Simulation summary

* TaNbGe₄ (space group F222, no. 22): DFT-LDA (remark: doubtful: it includes the strain energy of another functional's geometry) formation energy -0.32 eV atom⁻¹
* NiS (space group Fm3̄m, no. 225): GGA-PBE formation energy -0.22 eV atom⁻¹ [observed: NiS (phase not stated): formation enthalpy -20.4 kcal/mol (291 K, precipitated solid)]
* Ta₂SiGe₃ (space group Amm2, no. 38): PBE+SOC (remark: doubtful: it includes the strain energy of another functional's geometry) formation energy -0.22 eV atom⁻¹
* In2AlP2Sb (space group P3m1): r2SCAN+D3(BJ) (remark: doubtful: it includes the strain energy of another functional's geometry) formation energy -0.27 eV atom⁻¹
* TiSiC2 (space group P3m1): MACE-MPA-0 (machine-learned potential) formation energy -0.13 eV atom⁻¹
* VHfCN (space group R3m, no. 160): GGA-PBEsol formation energy -1.15 eV atom⁻¹
* HfPtSe4 (space group P2/m): PET-MAD-S 1.6 (machine-learned potential) (remark: doubtful: it includes the strain energy of another functional's geometry) formation energy -0.90 eV atom⁻¹
* PtNi₆CuAl₈ (space group Pmmm, no. 47): GGA-PBE (remark: doubtful: it includes the strain energy of another functional's geometry) formation energy -0.62 eV atom⁻¹
* Pb₂ZrTiO₆ (space group R3m, no. 160): r²SCAN (remark: doubtful: it includes the strain energy of another functional's geometry) formation energy -2.61 eV atom⁻¹
* SnSi₇C₈ (space group R3m, no. 160): GGA-PBE formation energy -0.06 eV atom⁻¹
* Zn₄InScO₇ (space group P6₃/mmc, no. 194): DFT-LDA (remark: doubtful: it includes the strain energy of another functional's geometry) formation energy -2.11 eV atom⁻¹
* Li2Ag4S3 (space group P-3m1): MACE-MPA-0 (machine-learned potential) (remark: doubtful: it includes the strain energy of another functional's geometry) formation energy -0.28 eV atom⁻¹
* CuGaBr₄ (space group C2/m, no. 12): SCAN (remark: doubtful: it includes the strain energy of another functional's geometry) formation energy -0.74 eV atom⁻¹
* RuRh (space group C2/m): MACE-MPA-0 (machine-learned potential) formation energy 0.05 eV atom⁻¹
* La₂CoHfO₆ (space group P4/mmm, no. 123): RPBE (remark: doubtful: it includes the strain energy of another functional's geometry) formation energy -2.60 eV atom⁻¹
* PbSnO₂S (space group I4mm, no. 107): r²SCAN (remark: doubtful: it includes the strain energy of another functional's geometry) formation energy -0.96 eV atom⁻¹
* MgZn₃O₄ (space group Pmm2, no. 25): GGA-PBE formation energy -1.74 eV atom⁻¹
* LaPdCdCu (space group F-43m): GGA-PBEsol formation energy -0.35 eV atom⁻¹
* W₂CoNiSi₂ (space group R3̄m, no. 166): SevenNet-l3i5 (machine-learned potential) formation energy 0.05 eV atom⁻¹
* LiNbO₂ (space group P3m1, no. 156): GGA-PBE formation energy -2.16 eV atom⁻¹
* MnNbSn₂ (space group P2₁, no. 4): GGA-PBE (remark: doubtful: it includes the strain energy of another functional's geometry) formation energy 0.06 eV atom⁻¹
* Rb2LiRhBr6 (space group P-3m1): PET-MAD-S 1.6 (machine-learned potential) formation energy -1.52 eV atom⁻¹
* In2GaN3 (space group P3m1): PET-MAD-S 1.6 (machine-learned potential) formation energy -0.23 eV atom⁻¹
* GeSnO₃ (space group Amm2, no. 38): GGA-PBE formation energy -1.23 eV atom⁻¹